Calculated properties

Calculations on nitrogen vacancy (V_N) in the vicinity of the Si2N2O/Si(001) interface (0.7 Å into the amorphous Si2N2O from interface 2, at a site bonded to 3 Si) with HSE06 (remark: one site in one model; the defect moves or rebonds away from this site; this method missed its lab check) yield an isotropic Si-29 hyperfine coupling constant of the atom with the largest spin density, charge state 0 of -249.7 MHz. Calculations on a Si dangling bond (backed by three Si, a centre of the Pb family) near the interface of Si(110) surface covered with SiO2 (0.8 Å into the Si from interface 2) with HSE06 (remark: one site in one model; this method missed its lab check) yield an isotropic Si-29 hyperfine coupling constant of the atom with the largest spin density, charge state 0 of -291.7 MHz. With HSE06, we obtain for an N vacancy near the interface of Si4O5N2 on Si(001) (0.6 Å into the Si from interface 1, at a site bonded to 3 Si) (remark: one site in one model; the carrier is trapped on other atoms nearby; this method missed its lab check) an isotropic Si-29 hyperfine coupling constant of the atom with the largest spin density, charge state 0 of -214.9 MHz. Calculations on a single Si vacancy in the near-interface region of Si3N4 on (001)-oriented Si (3.8 Å into the Si from interface 2, at a site bonded to 4 Si) with HSE06 (remark: one site in one model; this method missed its lab check) yield an isotropic Si-29 hyperfine coupling constant of the atom with the largest spin density, charge state -1 of -402.5 MHz. Calculations on a Si dangling bond (backed by one Ge, one O and one Si) near the interface of HfO2/SiO2 on Si0.5Ge0.5(001) strained to Si (0.4 Å into the Si0.5Ge0.5 from interface 4, the lower (001) face of Si0.5Ge0.5 against SiO2) with HSE06 (remark: one site in one model; this method missed its lab check) yield an isotropic Si-29 hyperfine coupling constant of the atom with the largest spin density, charge state 0 of -466.3 MHz. Calculations on silicon dangling bond with two Si neighbors and one O neighbor, near the interface between Si(001) and HfSiO4 (0.7 Å into the Si from interface 1, the upper (001) face of Si against HfSiO4) with HSE06 (remark: one site in one model; this method missed its lab check) yield an isotropic Si-29 hyperfine coupling constant of the atom with the largest spin density, charge state 0 of -412.3 MHz. With HSE06, we obtain for an O vacancy with added 2 H near the interface of HfO2/SiO2 on Si0.75Ge0.25(001) strained to Si (0.1 Å into the amorphous SiO2 from interface 1, the upper (001) face of Si0.75Ge0.25 against SiO2) (remark: one site in one model; the passivant doesn't stay bonded at the defect; this method missed its lab check) an isotropic Si-29 hyperfine coupling constant of the atom with the largest spin density, charge state +1 of -365.6 MHz.